PBEsol on rescaled r²SCAN geometries run on an extra O atom in amorphous Ru37Ta37N26, in one cell, at the highest saddle of the easiest endless path, with nearby atoms Ta 1.97, Ta 1.97, Ru 2.18 Å away, without zero-point energy (remark: not checked against measurements; an unconverged hop may be higher; for H in metallic glasses such barriers are mostly above the measured ones; a learned potential made the glass) finished: activation energy Q_p for permeation from gaseous triplet O2 on a per-atom basis = -0.97 eV, energy barrier to diffusion E_diff = 2.03 eV